Computed values

α-quartz SiO2(0001) with 9.7 geminal silanols per nm², etch step (*O)2SiF2 + HCl(g) + H2O(g) → (*O)SiClF2 + *OH + H2O(g) (HCl breaking the Si-O back bond, with H2O as the proton's relay), 1.44 nm² cell by HSE06-D3(BJ)//r2SCAN+rVV10 (remark: r2SCAN+rVV10 missed its lab check on barriers; a higher saddle may lie on the way; a lower adsorbed state, with the proton already passed, may exist; the saddle covers only a later part of the step) => energy barrier from the adsorbed reactants to the transition state 1.67 eV